Computed values

Q: What does DFT-PBEsol give for Mg<sub>3</sub>NiO<sub>4</sub> [Pm-3m]?
A: The largest atomic spin magnetic moment is 1.281 Bohr magnetons.

Task: estimate the WC result for Al4PAs2Sb [P-4m2].
Answer: ΔH<sub>f</sub> -0.40 eV atom⁻¹